RPA@PBEsol//r²SCAN+rVV10 gives aniline adsorbed on TiN(111), with a full layer of NH in the places of the next N (coverage 1.08 per nm², intact) (remark: not checked against measurements; an idealized termination) a binding energy to the surface (negative if bound) of -0.47 eV.

HSE06-D3(BJ)//r²SCAN+rVV10 gives the reaction BuSH → SBu* + H* (by S-H scission, opening one of the surface's Si-N bonds; BuSH = butanethiol) on β-Si3N4(0001) with 6.0 Si-H and 6.0 NH per nm² (1.50 nm² cell) (remark: not checked against measurements) a reaction energy with the products still adsorbed, referenced to the separated reactants of 0.32 eV.

detailed balance with unit sticking on rev-vdW-DF2 gives SiF2 adsorbed on Si-terminated IrSi(011) (axes b < a < c) (remark: this method missed its lab check on binding energies) a common logarithm of the desorption rate coefficient k_des in s⁻¹ at 200 °C of -12.0, a common logarithm of the desorption rate coefficient k_des in s⁻¹ at 300 °C of -7.0 and a common logarithm of the desorption rate coefficient k_des in s⁻¹ at 400 °C of -3.4.

PBE0-D3(BJ) gives the gas-phase reaction Zr(MeCp)(OtBu)3 → Zr(MeCp)(OH)(OtBu)2 + Me2C=CH2 (remark: not checked against measurements) an enthalpy of activation, ΔH‡, at T = 298 K for one step of 241.8 kJ mol⁻¹ and a ΔS^‡ for one step at 298 K, 1 bar of -5 J/(mol K).

B2GP-PLYP-D3(BJ)//ωB97X-D3(BJ) gives the Rh(CO)⁺ + SiH3⁻ channel in the electron-impact ion-pair dissociation of gas-phase Rh(SiH3)(CO) (remark: not checked against measurements) a reaction threshold energy from thermochemistry at 0 K of 9.79 eV.

PBE0-D3(BJ)/SMD//B3LYP-D4 gives F⁻ attack on a Si(OH)F2-OSi(OH)3 cluster representing SiO2 with Si–O bond rupture in aqueous medium (3 additional explicit water molecules, 1 M etchant, associative mechanism) (remark: this method missed its lab check; the change with temperature is unreliable) a log10 k (Eyring, per bond, k in s⁻¹, 80 °C, 1 M etchant) of 2.0.

rev-vdW-DF2 gives BH2Cl(ads) → BH2(ads) + Cl(ads) on the Ir(111) surface (remark: not checked against measurements) a surface reaction energy ΔE, each adsorbate in its own cell of -0.20 eV.

r²SCAN on r²SCAN+rVV10 geometries predicts that one Ar atom in Si44N62H26 model of a-SiN:H with 20% hydrogen content (passing through the bottleneck of one cell (ring of 6 Si and 6 N), centred 1.03 Å from the nearest atom of the undeformed glass, tightest contact Ar to H at 2.16 Å) (remark: not checked against measurements; the glass is a bond-switching model) has a gas permeation barrier, taken as the maximum insertion energy along the easiest path through the glass with respect to the free gas of 4.32 eV and a diffusion activation energy E_D (maximum along the most favourable pathway through the glass, measured from the most stable site) of 4.42 eV.